Simulation summary

BMe(SC(C)(C)C)(SC(C)C), 150 °C
functional: B3LYP-D3(BJ) saddle energies with OrbMol vibrations in transition-state theory and a hole-coating simulation
log10 of the exposure that coats the hole, in Pa·s: 9.63
log10 of the slower surface's coated share: -0.04

SiH2(N1CCCC1)2, 100 °C
functional: B3LYP-D3(BJ) saddle energies with OrbMol vibrations in transition-state theory and a hole-coating simulation
log10 of the exposure that coats the hole, in Pa·s: 4.46
log10 of the slower surface's coated share: -8.89

SiH2Cl2 (200 °C)
functional: B3LYP-D3(BJ) saddle energies with OrbMol vibrations in transition-state theory and a hole-coating simulation
log10 of the exposure that coats the hole, in Pa·s: 2.01

BCl3 (150 °C)
functional: B3LYP-D3(BJ) saddle energies with OrbMol vibrations in transition-state theory and a hole-coating simulation
log10 of the exposure that coats the hole, in Pa·s: 1.44
log10 of the slower surface's coated share: -3.80

SiHMe(N1CCC1)2, 150 °C
functional: B3LYP-D3(BJ) saddle energies with OrbMol vibrations in transition-state theory and a hole-coating simulation
log10 of the exposure that coats the hole, in Pa·s: 3.12
log10 of the slower surface's coated share: -9.34

GeH2(NMe2)2, 140 °C
functional: B3LYP-D3(BJ) saddle energies with OrbMol vibrations in transition-state theory and a hole-coating simulation
log10 of the exposure that coats the hole, in Pa·s: 2.46

methoxy(methyl)silane at 200 °C
functional: B3LYP-D3(BJ) saddle energies with OrbMol vibrations in transition-state theory and a hole-coating simulation
log10 of the exposure that coats the hole, in Pa·s: 10.8
log10 of the slower surface's coated share: -3.61

Ge(CH3)2(OCH3)2 (T = 200 °C)
functional: B3LYP-D3(BJ) saddle energies with OrbMol vibrations in transition-state theory and a hole-coating simulation
log10 of the exposure that coats the hole, in Pa·s: 6.52

Ge(iPr)Cl2(N(CCF)C(C)(C)C), 400 °C
functional: B3LYP-D3(BJ) saddle energies with OrbMol vibrations in transition-state theory and a hole-coating simulation
log10 of the exposure that coats the hole, in Pa·s: 3.32

GeHMe2(NMe2), 200 °C
functional: B3LYP-D3(BJ) saddle energies with OrbMol vibrations in transition-state theory and a hole-coating simulation
log10 of the exposure that coats the hole, in Pa·s: 1.87
log10 of the slower surface's coated share: -9.03